DFT results

When a Ga atom (bonded to 4 O; 2.61 Å from the defect) at interstitial H (charge -1; as H on metal; nearest metals In at 1.9 Å, In at 2.2 Å, Ga at 2.6 Å, Ga at 2.6 Å and Zn at 2.8 Å) in a-InGaZnO₄ is calculated with LAK on r²SCAN geometries (remark: such values missed their lab check; a learned potential made the glass; usually not the lowest form at this charge), the ⁷¹Ga quadrupole coupling constant (C_Q) is -15.0 MHz.
When a Ga atom (bonded to 4 O; 2.46 Å from the defect) at interstitial H (charge -1; as a hydroxyl; nearest metals Ga at 2.5 Å, Ga at 2.5 Å, In at 2.5 Å, In at 2.6 Å and In at 2.7 Å) in amorphous ternary oxide containing indium and gallium in a mole ratio of 3 to 1 is calculated with DFT (r2SCAN) (remark: such values missed their lab check; a learned potential made the glass; metals trap two of the electrons, and in HSE06 such forms are almost never as stable as charge +1; the sign means little, as η is near 1), the ⁷¹Ga quadrupole coupling constant (C_Q) is -14.1 MHz and the EFG asymmetry parameter η is 0.90.
We ran HSE06 on r²SCAN geometries on a Ga atom (bonded to 4 O; 3.26 Å from the defect) at an O vacancy (charge +2; the missing O was bonded to 2 In, 1 Ga and 1 Zn; nearest metals Zn at 2.0 Å, In at 2.2 Å, Ga at 2.3 Å, In at 2.6 Å and Zn at 3.1 Å) in amorphous In-Ga-Zn oxide (In:Ga:Zn = 4:2:3) (remark: such values missed their lab check; a learned potential made the glass) and found that its ⁷¹Ga quadrupole coupling constant (C_Q) is 21.3 MHz.
When a Ga atom (with a share of the trapped electrons; neighbours O at 1.84, 1.85 and 1.97 Å; nearest metal Ga at 2.46 Å; 1.34 Å from the defect) at an O vacancy (charge 0; the missing O was bonded to 1 In and 2 Ga; nearest metals Ga at 1.3 Å, Ga at 1.6 Å, In at 2.2 Å, In at 3.4 Å and Ga at 3.4 Å) in amorphous In-Ga-Zn oxide (In:Ga:Zn = 1:4:1) is calculated with DFT (r2SCAN) (remark: such values missed their lab check; a learned potential made the glass), the ⁷¹Ga quadrupole coupling constant (C_Q) is 27.7 MHz and the EFG asymmetry parameter η is 0.50.
We ran LAK on r²SCAN geometries on a Ga atom (bonded to 5 O; 3.98 Å from the defect) at an O vacancy holding two H (charge +2; as one H on metal and a hydroxyl; the missing O was bonded to 2 In, 1 Ga and 1 Zn; nearest metals Zn at 2.0 Å, Ga at 2.1 Å, In at 2.5 Å, In at 2.9 Å and Ga at 3.2 Å) in amorphous In-Ga-Zn oxide (In:Ga:Zn = 1:2:1) (remark: such values missed their lab check; a learned potential made the glass) and found that its ⁷¹Ga quadrupole coupling constant (C_Q) is 14.9 MHz.
We ran DFT (r2SCAN) on a Ga atom (bonded to 5 O; 3.79 Å from the defect) at an O vacancy (charge +2; the missing O was bonded to 3 Ga; nearest metals Ga at 2.1 Å, Ga at 2.6 Å, Ga at 2.7 Å, Ga at 3.1 Å and Ga at 3.4 Å) in amorphous ternary oxide containing indium and gallium in a mole ratio of 1 to 5 (remark: such values missed their lab check; a learned potential made the glass; includes a lasting rearrangement of the glass) and found that its ⁷¹Ga quadrupole coupling constant (C_Q) is -12.7 MHz and its EFG asymmetry parameter η is 0.67.
We ran HSE06 on r²SCAN geometries on a Ga atom (bonded to 5 O; 2.46 Å from the defect) at interstitial H (charge -1; as a hydroxyl; nearest metals Ga at 2.5 Å, In at 2.6 Å, In at 2.7 Å, Ga at 2.8 Å and In at 3.1 Å) in amorphous InGaZnO_x (In/Ga/Zn molar ratio 4/1/1) (remark: such values missed their lab check; a learned potential made the glass; metals trap two of the electrons, and in HSE06 such forms are almost never as stable as charge +1; includes a lasting rearrangement of the glass; the sign means little, as η is near 1) and found that its ⁷¹Ga quadrupole coupling constant (C_Q) is 10.0 MHz.
We ran DFT (r2SCAN) on a Ga atom (neighbours O at 1.86, 1.87 and 1.88 Å; H at 1.57 Å; nearest metal Zn at 3.14 Å; 1.57 Å from the defect) at interstitial H (charge -1; as H on metal; nearest metals Ga at 1.6 Å, Ga at 2.4 Å, Zn at 2.5 Å, Zn at 3.0 Å and In at 3.5 Å) in amorphous InGaZnO_x (In/Ga/Zn molar ratio 2/2/1) (remark: such values missed their lab check; a learned potential made the glass; usually not the lowest form at this charge; includes a lasting rearrangement of the glass) and found that its ⁷¹Ga quadrupole coupling constant (C_Q) is -17.1 MHz and its EFG asymmetry parameter η is 0.70.
When a Ga atom (bonded to 4 O; 3.83 Å from the defect) at interstitial H (charge -1; as a hydroxyl; nearest metals Zn at 2.4 Å, Zn at 2.4 Å, In at 2.6 Å, Zn at 2.7 Å and Zn at 2.7 Å) in amorphous InGaZnO_x (In/Ga/Zn molar ratio 1/3/6) is calculated with LAK on r²SCAN geometries (remark: such values missed their lab check; a learned potential made the glass; metals trap two of the electrons, and in HSE06 such forms are almost never as stable as charge +1), the ⁷¹Ga quadrupole coupling constant (C_Q) is 18.3 MHz.
We ran LAK on r²SCAN geometries on a Ga atom (bonded to 4 O; 3.79 Å from the defect) at an O vacancy (charge +2; the missing O was bonded to 3 In and 1 Ga; nearest metals In at 2.2 Å, Ga at 2.3 Å, In at 2.5 Å, In at 2.6 Å and Ga at 3.8 Å) in amorphous ternary oxide containing indium and gallium in a mole ratio of 1 to 1 (remark: such values missed their lab check; a learned potential made the glass) and found that its ⁷¹Ga quadrupole coupling constant (C_Q) is -24.1 MHz.
We ran r²SCAN with semicore states on a Ga atom (bonded to 4 O at 1.80 to 1.90 Å) in amorphous InGaZnO_x (In/Ga/Zn molar ratio 2/1/1) (pristine, quenched model 3) (remark: such values missed their lab check; a learned potential made the glass) and found that its ⁷¹Ga quadrupole coupling constant (C_Q) is 19.0 MHz.
We ran HSE06 on r²SCAN geometries on a Ga atom (bonded to 4 O at 1.79 to 1.95 Å) in amorphous In-Ga-Zn oxide (In:Ga:Zn = 3:1:2) (defect-free, quenched sample 4) (remark: such values missed their lab check; a learned potential made the glass) and found that its ⁷¹Ga quadrupole coupling constant (C_Q) is 25.2 MHz.